Computed values

Task: estimate the r2SCAN+D3(BJ)-ATM result for In₂CO(11-20) (R3m) (7.4 Å thick film) (remark: doubtful: it includes the strain energy of another functional's geometry).
Answer: surface energy γ 1.1 J m-2

Task: estimate the MACE-MPA-0 (machine-learned potential) result for a (0001) slab of Mg₃Au intermetallic (P6₃/mmc) (4.3 Å thick film).
Answer: surface energy γ 0.8 J m-2

Q: What does DFT-PBE give for GeSc₂Se₂Te₂(100) (Imm2) (8.4 Å thick film)?
A: The surface energy γ is 0.2 J m-2.

Task: estimate the DFT-PBEsol result for a (100) slab of calcium palladium silicide CaPd₂Si₂ (I4/mmm) (8.3 Å thick film).
Answer: surface energy γ 1.3 J m-2

Task: estimate the r2SCAN+rVV10 result for a (100) slab of cerium cobalt silicide CeCo₂Si₂ (I4/mmm) (7.8 Å thick film).
Answer: surface energy γ 2.2 J m-2

Experiment gives the (110) surface of InP (F-43m) a surface energy of 0.86 J/m² ((110) face, fracture surface energy).
Task: estimate the DFT (LDA) result for the (110) surface of zinc-blende InP (F-43m) (12.5 Å film) (remark: doubtful: it includes the strain energy of another functional's geometry).
Answer: surface energy γ 0.8 J m-2

Task: estimate the DFT-PBE result for a (100) slab of Co₆Pd intermetallic (C2/m) (12.6 Å thick film).
Answer: surface energy γ 2.1 J m-2

Task: estimate the DFT-PBEsol result for ordered Ga₀.₆Al₀.₄Sb(11-20) (R3m) (6.5 Å thick film).
Answer: surface energy γ 0.6 J m-2

Task: estimate the DFT-PBEsol result for L12 HfIr₃(111) (9.1 Å thick film).
Answer: surface energy γ 2.8 J m-2

Experiment gives SiO2 (quartz, P3121) a mean surface energy of 0.78 J/m² (powder).
Q: What does PBE+D3 give for the (0001) surface of α-quartz SiO2 (P3221) (14.7 Å film) (remark: doubtful: it includes the strain energy of another functional's geometry)?
A: The surface energy γ is 2.3 J m-2.

Task: estimate the PET-OMat-S (machine-learned potential) result for the (001) surface of CoPd (Fd-3m) (7.5 Å film).
Answer: surface energy γ 1.7 J m-2

Q: What does r2SCAN+rVV10 give for MnP-type NiSi(001) (11.3 Å thick film) (remark: doubtful: it includes the strain energy of another functional's geometry)?
A: The surface energy γ is 2.3 J m-2.

Q: What does WC give for a (001) slab of nickel sulfide NiS₂ (Pnma) (11.1 Å thick film) (remark: doubtful: it includes the strain energy of another functional's geometry)?
A: The surface energy γ is 0.7 J m-2.

Task: estimate the PET-OMat-S (machine-learned potential) result for a (10-10) slab of calcium lithium arsenide CaLiAs (P-62m) (18.6 Å thick film).
Answer: surface energy γ 0.9 J m-2

Task: estimate the SevenNet-0 (machine-learned potential) result for a (001) slab of AgCuSn intermetallic (I4/mmm) (19.2 Å thick film).
Answer: surface energy γ 0.3 J m-2

Q: What does DFT-PBE give for B2 CoAl(110) (Pm-3m) (12.0 Å thick film) (remark: doubtful: it includes the strain energy of another functional's geometry)?
A: The surface energy γ is 2.1 J m-2.

Task: estimate the DFT-PBE result for a (100) slab of hafnium zirconium nitride HfZr₂N₃ (C2/m) (20.6 Å thick film).
Answer: surface energy γ 1.4 J m-2

Q: What does DFT-PBEsol give for a (001) slab of Ni₃Sn₄ intermetallic (C2/m) (15.0 Å thick film)?
A: The surface energy γ is 1.1 J m-2.

Q: What does DFT-PBE give for a (100) slab of lanthanum rhodium germanide LaRhGe₃ (I4mm) (4.5 Å thick film)?
A: The surface energy γ is 1.0 J m-2.

Task: estimate the DFT (LDA) result for CdHgSSe(11-20) (R3m) (8.5 Å thick film).
Answer: surface energy γ 0.4 J m-2

Task: estimate the EAM (force field) result for the (0001) surface of AuAg2 (P-3m1) (7.2 Å film).
Answer: surface energy γ 0.8 J m-2

Task: estimate the DFT-PBEsol result for the (010) surface of ZrTiSi2 (Pmc21) (5.2 Å film) (remark: doubtful: it includes the strain energy of another functional's geometry).
Answer: surface energy γ 2.6 J m-2

Task: estimate the DFT-PBE result for beta-TaNO(001) (5.1 Å thick film).
Answer: surface energy γ 1.4 J m-2

Task: estimate the PET-OMAD-S (machine-learned potential) result for ordered Zn₀.₅Cd₀.₅O(110) (P4/mmm) (9.0 Å thick film).
Answer: surface energy γ 0.5 J m-2